aqueous cleavage of the Si-Si bond of SiH2-SiH2 in the ring SiH2(SiH2)3 (a cluster model of amorphous silicon) by F⁻, associative pathway, 3 additional explicit waters, etchant concentration 1 mol/L
functional: PBE0-D3(BJ)/SMD//B3LYP-D4
remark: this method missed its lab check
free energy of activation ΔG_act (25 °C, max. rise from reactants or any prior minimum): 54.5 kJ/mol
log10 of the pseudo-first-order Eyring rate constant per bond in s⁻¹ at 25 °C and 1 mol/L etchant: 3.2

oxidation by aqueous HO2⁻ of the Si-Si bond at a (100)-like SiHF-Si edge site of the H-terminated Si10 cage model of silicon, microsolvated by 3 additional H2O, c(etchant) = 1 mol/L, oxidation in multiple steps
functional: PBE0-D3(BJ)/SMD//B3LYP-D4
remark: this method missed its lab check
free energy of activation ΔG_act (25 °C, max. rise from reactants or any prior minimum): 26.7 kJ/mol
log10 of the pseudo-first-order Eyring rate constant per bond in s⁻¹ at 25 °C and 1 mol/L etchant: 8.1

Si-O cleavage by HF2⁻(aq) in a borosilicate glass model (cluster: SiF3-OB(OH)3⁻), associative pathway, 3 additional explicit waters, etchant concentration 1 mol/L
functional: ωB97M-V/SMD//B3LYP-D4
remark: this method missed its lab check; continuum solvation is poor at so high a charge
free energy of activation ΔG_act (25 °C, max. rise from reactants or any prior minimum): 34.0 kJ/mol
log10 of the pseudo-first-order Eyring rate constant per bond in s⁻¹ at 25 °C and 1 mol/L etchant: 6.8
log k_2 (Eyring, per bond, k_2 in M⁻¹ s⁻¹, 25 °C, infinite dilution): 6.8

water-induced Si–C bond rupture in a low-κ organosilicate modeled as a SiF3-CH3 cluster in aqueous solution, 1 further explicit water, in pure water, associative path
functional: ωB97M-V/SMD//B3LYP-D4
remark: this method missed its lab check; a lower path may exist
free energy of activation ΔG_act (25 °C, max. rise from reactants or any prior minimum): 180.9 kJ/mol
log10 of the Eyring rate constant per bond (s⁻¹) in pure water at 25 °C: -18.9

reaction of SiF3-N(SiH3)2 (Si3N4 cluster model) with two HF in water to break the Si–N bond, with 3 extra water molecules treated explicitly, 1 mol L⁻¹ preassembled etchant, via an associative pathway
functional: r2SCAN-D4/SMD//B3LYP-D4
remark: this method missed its lab check; ωB97M-V's Si-N barriers are far below those from measured etch rates
free energy of activation ΔG_act (25 °C, max. rise from reactants or any prior minimum): 32.8 kJ/mol
base-10 logarithm of the per-bond Eyring rate in s⁻¹ at 25 °C and a pre-associated etchant concentration of 1 mol L⁻¹: 7.0

aqueous cleavage of the Si-O bond of SiF2-O in the ring SiF2O(SiH2O)4 (a cluster model of SiO2) by F⁻, extra explicit waters: 3, etchant: 1 M, mechanism: associative, path: alternative to the lowest found
functional: ωB97M-V/C-PCM//B3LYP-D4
remark: this method missed its lab check
free energy of activation ΔG_act (25 °C, max. rise from reactants or any prior minimum): 52.7 kJ/mol

Si–Cl bond scission in SiCl(OH)2-Cl by F⁻(aq), associative pathway, 3 additional explicit waters, etchant concentration 1 mol/L
functional: r2SCAN-D4/SMD//B3LYP-D4
remark: this method missed its lab check
free energy of activation ΔG_act (25 °C, max. rise from reactants or any prior minimum): 32.7 kJ/mol
log10 of the pseudo-first-order Eyring rate constant per bond in s⁻¹ at 25 °C and 1 mol/L etchant: 7.1

aqueous cleavage of the Ga-O bond of Ga(OH)2(H2O)-OGa(OH)2(H2O) (a cluster model of Ga2O3) by oxalic acid, extra explicit waters: 3, etchant: 1 M, path: new group binds to the metal first
functional: LC-ωPBE-D3(BJ)/SMD//B3LYP-D4
remark: this method missed its lab check; the metal has fewer neighbors than in many solids, so may react far more easily than its film; the metal may hold too few waters; ωB97M-V's barriers on metals are below measured ones; forms with a further bridge, which can be much lower, were left out
free energy of activation ΔG_act (25 °C, max. rise from reactants or any prior minimum): 56.1 kJ/mol
log10 of the pseudo-first-order Eyring rate constant per bond in s⁻¹ at 25 °C and 1 mol/L etchant: 3.0

ethylenediamine-assisted hydrolysis of the Si–N bond in the silicon nitride cluster model Si(OH)3-NHSiH3 in aqueous solution, extra explicit waters: 3, etchant: 1 M, mechanism: associative, path: alternative to the lowest found
functional: LC-ωPBE-D3(BJ)/SMD//B3LYP-D4
remark: this method missed its lab check; ωB97M-V's Si-N barriers are far below those from measured etch rates
free energy of activation ΔG_act (25 °C, max. rise from reactants or any prior minimum): 68.9 kJ/mol

Al–O bond cleavage in AlF2(H2O)-OAl(OH)2(H2O) (a cluster model of Al2O3) by H2O2 in aqueous solution with the reagent's O–O bond left intact, extra explicit waters: 3, etchant: 1 M, path: new group binds to the metal first
functional: ωB97M-V/SMD//B3LYP-D4
remark: this method missed its lab check; the metal has fewer neighbors than in many solids, so may react far more easily than its film; the metal may hold too few waters; ωB97M-V's barriers on metals are below measured ones; forms with a further bridge, which can be much lower, were left out
free energy of activation ΔG_act (25 °C, max. rise from reactants or any prior minimum): 53.3 kJ/mol
log10 of the pseudo-first-order Eyring rate constant per bond in s⁻¹ at 25 °C and 1 mol/L etchant: 3.5

Ge-O bond cleavage in GeH3-OH by H3PO4 in aqueous solution, associative pathway, 3 additional explicit waters, etchant concentration 1 mol/L
functional: ωB97M-V/C-PCM//B3LYP-D4
remark: this method missed its lab check
free energy of activation ΔG_act (25 °C, max. rise from reactants or any prior minimum): 62.8 kJ/mol
log10 of the pseudo-first-order Eyring rate constant per bond in s⁻¹ at 25 °C and 1 mol/L etchant: 1.8

hydrolytic breaking of the Si-Si bond by aqueous acid (H3O⁺) in silicon modeled as the cluster Si(SiH3)2(OH)-SiH3, direct reaction in 1 M etchant without forming an adduct, 3 extra explicit solvent waters
functional: r2SCAN-D4/SMD//B3LYP-D4
remark: this method missed its lab check; probably too high, as the hydronium must stay beside the bond
free energy of activation ΔG_act (25 °C, max. rise from reactants or any prior minimum): 158.2 kJ/mol
log10 of the pseudo-first-order Eyring rate constant per bond in s⁻¹ at 25 °C and 1 mol/L etchant: -14.9

reaction of Si(NH2)2F-NHSiH3 (SiN cluster model) with liquid water to break the Si-N bond, 1 further explicit water, in pure water, associative path
functional: r2SCAN-D4/SMD//B3LYP-D4
remark: this method missed its lab check; ωB97M-V's Si-N barriers are far below those from measured etch rates
free energy of activation ΔG_act (25 °C, max. rise from reactants or any prior minimum): 60.5 kJ/mol
log10 of the Eyring rate constant per bond (s⁻¹) in pure water at 25 °C: 2.2

the aqueous cleavage of the Hf-O bond of Hf(OH)3-OHf(OH)3 (a cluster model of HfO2) by HF, 3 further explicit waters, etchant at 1 mol/L, a path on which the metal first binds the new group
functional: r2SCAN-D4/SMD//B3LYP-D4
remark: this method missed its lab check; the metal has fewer neighbors than in many solids, so may react far more easily than its film; the metal may hold too few waters; ωB97M-V's barriers on metals are below measured ones; forms with a further bridge, which can be much lower, were left out
free energy of activation ΔG_act (25 °C, max. rise from reactants or any prior minimum): 50.5 kJ/mol
log10 of the pseudo-first-order Eyring rate constant per bond in s⁻¹ at 25 °C and 1 mol/L etchant: 3.9

the aqueous cleavage of the Si-F bond of Si(OH)2F-F by water (helped by HF), 3 further explicit waters, etchant at 1 mol/L, associative path
functional: ωB97M-V/SMD//B3LYP-D4
remark: this method missed its lab check
free energy of activation ΔG_act (25 °C, max. rise from reactants or any prior minimum): 57.2 kJ/mol
log10 of the pseudo-first-order Eyring rate constant per bond in s⁻¹ at 25 °C and 1 mol/L etchant: 2.8
log k_2 (Eyring, per bond, k_2 in M⁻¹ s⁻¹, 25 °C, infinite dilution): 2.8

the aqueous cleavage of the Sn-O bond of Sn(OH)3-OSn(OH)3 (a cluster model of SnO2) by acid hydrolysis with H3O⁺, 1 further explicit water, etchant at 1 mol/L, hydrolysis
functional: LC-ωPBE-D3(BJ)/SMD//B3LYP-D4
remark: this method missed its lab check; the metal has fewer neighbors than in many solids, so may react far more easily than its film; the metal may hold too few waters; with so few waters the separated reactants lie too high, so the etchant seems too reactive; ωB97M-V's barriers on metals are below measured ones; forms with a further bridge, which can be much lower, were left out
free energy of activation ΔG_act (25 °C, max. rise from reactants or any prior minimum): 35.6 kJ/mol
log10 of the pseudo-first-order Eyring rate constant per bond in s⁻¹ at 25 °C and 1 mol/L etchant: 6.6

the aqueous cleavage of the Ge-O bond of GeCl2(OH)-OGeH3 (a cluster model of GeO2) by HF2⁻, 3 further explicit waters, etchant at 1 mol/L, associative path
functional: LC-ωPBE-D3(BJ)/SMD//B3LYP-D4
remark: this method missed its lab check
free energy of activation ΔG_act (25 °C, max. rise from reactants or any prior minimum): 41.2 kJ/mol
log10 of the pseudo-first-order Eyring rate constant per bond in s⁻¹ at 25 °C and 1 mol/L etchant: 5.6

aqueous cleavage of the Si-H bond of Si(OH)-H on an edge of a ten-atom cage cut from silicon and capped with H, as on a (100) face (a cluster model of silicon) by water, model with 3 extra explicit waters, reacting associatively in pure water
functional: ωB97M-V/C-PCM//B3LYP-D4
remark: this method missed its lab check
free energy of activation ΔG_act (25 °C, max. rise from reactants or any prior minimum): 121.3 kJ/mol
log10 of the Eyring rate constant per bond (s⁻¹) in pure water at 25 °C: -8.5

water-induced Si-C bond scission in the Si(OH)3-CH2SiH3 cluster model of SiC or SiCO in aqueous solution, 1 further explicit water, in pure water, direct path with no adduct
functional: ωB97M-V/SMD//B3LYP-D4
remark: this method missed its lab check
free energy of activation ΔG_act (25 °C, max. rise from reactants or any prior minimum): 195.7 kJ/mol
log10 of the Eyring rate constant per bond (s⁻¹) in pure water at 25 °C: -21.5

Si-H bond cleavage in Si(SiH3)F2-H (Si cluster model) by aqueous F⁻, extra explicit waters: 3, etchant: 1 M, mechanism: associative, path: alternative to the lowest found
functional: ωB97M-V/C-PCM//B3LYP-D4
remark: this method missed its lab check
free energy of activation ΔG_act (25 °C, max. rise from reactants or any prior minimum): 102.9 kJ/mol

the aqueous oxidation of the Si-Ge bond of SiH2(OH)-GeH3 (a cluster model of SiGe) by H2O2, 3 further explicit waters, etchant at 1 mol/L, multistep oxidation
functional: r2SCAN-D4/SMD//B3LYP-D4
remark: this method missed its lab check; ωB97M-V's barriers for Ge and SiGe are far above those from measured etch rates
free energy of activation ΔG_act (25 °C, max. rise from reactants or any prior minimum): 65.3 kJ/mol
log10 of the pseudo-first-order Eyring rate constant per bond in s⁻¹ at 25 °C and 1 mol/L etchant: 1.4

the aqueous cleavage of the Ge-Si bond of GeHF2-SiH3 (a cluster model of SiGe) by water, 3 further explicit waters, in pure water, an alternative to the lowest path found, associative path
functional: PBE0-D3(BJ)/SMD//B3LYP-D4
remark: this method missed its lab check; rough, as a constrained structure stands in for a saddle; ωB97M-V's barriers for Ge and SiGe are far above those from measured etch rates
free energy of activation ΔG_act (25 °C, max. rise from reactants or any prior minimum): 166.6 kJ/mol

In–N bond cleavage in InCl2(H2O)-NH2 (a cluster model of InN) by HF in aqueous solution, extra explicit waters: 3, etchant: 1 M, path: new group binds to the metal first
functional: LC-ωPBE-D3(BJ)/SMD//B3LYP-D4
remark: this method missed its lab check; the metal has fewer neighbors than in many solids, so may react far more easily than its film; the metal may hold too few waters; ωB97M-V's barriers on metals are below measured ones
free energy of activation ΔG_act (25 °C, max. rise from reactants or any prior minimum): 62.2 kJ/mol
log10 of the pseudo-first-order Eyring rate constant per bond in s⁻¹ at 25 °C and 1 mol/L etchant: 1.9

aqueous cleavage of the Ge-Ge bond of Ge(GeH3)(OH)2-GeH3 (a cluster model of germanium) by HF with H3O⁺, with 3 extra water molecules treated explicitly, 1 mol L⁻¹ preassembled etchant, via an associative pathway
functional: PBE0-D3(BJ)/SMD//B3LYP-D4
remark: this method missed its lab check; ωB97M-V's barriers for Ge and SiGe are far above those from measured etch rates
Gibbs free energy of activation ΔG‡ at 25 °C for the greatest climb from the reactants or any previously reached minimum (whether or not on the path): 144.3 kJ/mol
base-10 logarithm of the per-bond Eyring rate in s⁻¹ at 25 °C and a pre-associated etchant concentration of 1 mol L⁻¹: -12.5

the aqueous cleavage of the Si-N bond of Si(NHSiH3)(NH2)2-NH2 (a cluster model of silicon nitride) by H3PO4, 3 further explicit waters, etchant at 1 mol/L, associative path
functional: LC-ωPBE-D3(BJ)/SMD//B3LYP-D4
remark: this method missed its lab check; ωB97M-V's Si-N barriers are far below those from measured etch rates
free energy of activation ΔG_act (25 °C, max. rise from reactants or any prior minimum): 42.8 kJ/mol
log10 of the pseudo-first-order Eyring rate constant per bond in s⁻¹ at 25 °C and 1 mol/L etchant: 5.3

HF2⁻ attack on a Hf(OH)3-OHf(OH)3 cluster representing HfO2 with Hf–O bond rupture in aqueous medium, extra explicit waters: 2, etchant: 1 M, path: new group binds to the metal first
functional: LC-ωPBE-D3(BJ)/SMD//B3LYP-D4
remark: this method missed its lab check; the metal has fewer neighbors than in many solids, so may react far more easily than its film; the metal may hold too few waters; ωB97M-V's barriers on metals are below measured ones; forms with a further bridge, which can be much lower, were left out
free energy of activation ΔG_act (25 °C, max. rise from reactants or any prior minimum): 64.4 kJ/mol
log10 of the pseudo-first-order Eyring rate constant per bond in s⁻¹ at 25 °C and 1 mol/L etchant: 1.5

aqueous cleavage of the Sn-O bond of Sn(OH)3-OGa(OH)2(H2O) (a cluster model of an oxide of In, Ga, Zn or Sn, such as IGZO or ITO) by oxalic acid, extra explicit waters: 3, etchant: 1 M, path: new group binds to the metal first
functional: r2SCAN-D4/SMD//B3LYP-D4
remark: this method missed its lab check; the metal has fewer neighbors than in many solids, so may react far more easily than its film; the metal may hold too few waters; ωB97M-V's barriers on metals are below measured ones; forms with a further bridge, which can be much lower, were left out
free energy of activation ΔG_act (25 °C, max. rise from reactants or any prior minimum): 52.4 kJ/mol
log10 of the pseudo-first-order Eyring rate constant per bond in s⁻¹ at 25 °C and 1 mol/L etchant: 3.6

aqueous cleavage of the Si-H bond of Si(SiH3)(CH3)(OH)-H (a cluster model of silicon with carbon) by water, model with 3 extra explicit waters, reacting associatively in pure water
functional: PBE0-D3(BJ)/SMD//B3LYP-D4
remark: this method missed its lab check
free energy of activation ΔG_act (25 °C, max. rise from reactants or any prior minimum): 108.4 kJ/mol
log10 of the Eyring rate constant per bond (s⁻¹) in pure water at 25 °C: -6.2

H3O⁺-assisted cleavage of the Sn–O bond by HF in water for the Sn(OH)3-OSn(OH)3 cluster model of SnO2, 3 additional explicit water molecules, 1 M preassociated etchant, incoming ligand binds to the metal first
functional: LC-ωPBE-D3(BJ)/SMD//B3LYP-D4
remark: this method missed its lab check; the metal has fewer neighbors than in many solids, so may react far more easily than its film; the metal may hold too few waters; ωB97M-V's barriers on metals are below measured ones; forms with a further bridge, which can be much lower, were left out
free energy of activation ΔG_act (25 °C, max. rise from reactants or any prior minimum): 45.1 kJ/mol
base-10 logarithm of the per-bond Eyring rate in s⁻¹ at 25 °C and a pre-associated etchant concentration of 1 mol L⁻¹: 4.9

GeCl2(OH)–OGeH3 + H2O (aqueous Ge–O cleavage, GeO2 cluster model), model with 3 extra explicit waters, reacting associatively in pure water
functional: LC-ωPBE-D3(BJ)/SMD//B3LYP-D4
remark: this method missed its lab check
free energy of activation ΔG_act (25 °C, max. rise from reactants or any prior minimum): 33.6 kJ/mol
log10 of the Eyring rate constant per bond (s⁻¹) in pure water at 25 °C: 6.9

AcOOH-mediated oxidation of the silicon model compound Si(SiH3)2F–SiH3 at its Si–Si bond in water, microsolvated by 3 additional H2O, c(etchant) = 1 mol/L, oxidation in multiple steps
functional: PBE0-D3(BJ)/SMD//B3LYP-D4
remark: this method missed its lab check
free energy of activation ΔG_act (25 °C, max. rise from reactants or any prior minimum): 68.9 kJ/mol
log10 of the pseudo-first-order Eyring rate constant per bond in s⁻¹ at 25 °C and 1 mol/L etchant: 0.7

aqueous cleavage of the Si-O bond of Si(OH)2-O in the ring Si(OH)2O(SiH2O)3 (a cluster model of SiO2) by F⁻, associative pathway, 3 additional explicit waters, etchant concentration 1 mol/L
functional: LC-ωPBE-D3(BJ)/SMD//B3LYP-D4
remark: this method missed its lab check
free energy of activation ΔG_act (25 °C, max. rise from reactants or any prior minimum): 68.9 kJ/mol
log10 of the pseudo-first-order Eyring rate constant per bond in s⁻¹ at 25 °C and 1 mol/L etchant: 0.7